RPBE//rev-vdW-DF2 gives H2O adsorbed on Mo(321) precovered with 7.2 Br per nm² (1.11 nm² cell) (remark: the same calculation in rev-vdW-DF2 missed its lab check on clean surfaces) an adsorption energy (negative if bound) of -0.13 eV and a change in adsorption energy from the clean surface (positive if weaker) of 0.34 eV.

optB88-vdW//rev-vdW-DF2 predicts that Ru(cymene)(tmm) adsorbed on Ru(0001) precovered with 3.8 NH per nm² (1.59 nm² cell, cymene: p-cymene, tmm: trimethylenemethane) (remark: the same calculation in rev-vdW-DF2 missed its lab check on clean surfaces) has an adsorption energy (negative if bound) of -0.95 eV and a change in adsorption energy from the clean surface (positive if weaker) of 0.79 eV.